Computed values

According to DFT-r2SCAN, Na₂ZnB₆O₁₁ in No. 15 (for T = 300 K) has a lattice thermal diffusivity of 0.48 mm²/s and a heat capacity weighted anharmonic linewidth percent of frequency of 6.4.
According to r2SCAN+U, AgFe(SeO₄)₂ in No. 12 (for T = 300 K) has a lattice thermal diffusivity of 0.58 mm²/s and a heat capacity weighted anharmonic linewidth percent of frequency of 4.5.
According to r2SCAN+rVV10, strontium hypophosphite (Sr(H₂PO₂)₂) in No. 15 (for T = 300 K) has a lattice thermal diffusivity of 1.8 mm²/s and a heat capacity weighted anharmonic linewidth percent of frequency of 2.1.
At the DFT-r2SCAN level, Ba₂(CO₃)F₂ in No. 60 (for T = 300 K) shows a lattice thermal diffusivity of 0.73 mm²/s and a heat capacity weighted anharmonic linewidth percent of frequency of 3.8.